DFT results

crystal & space group & case & theory & remark & result \\
\hline
WMo3S4Se4 & P3m1 & -2.4% biaxial strain in the (0001) plane & PBE+D3(BJ) & - & mean atomic volume 17.8 Å³/atom \\
SrAg$_3$AuSb$_2$ & R3m, rhombohedral & - & DFT (LDA) & doubtful: it includes the strain energy of another functional's geometry & E$_f$ -0.31 eV per atom \\